γ-caesium lead chloride / r2SCAN+rVV10 / E_f -1.83 eV/atom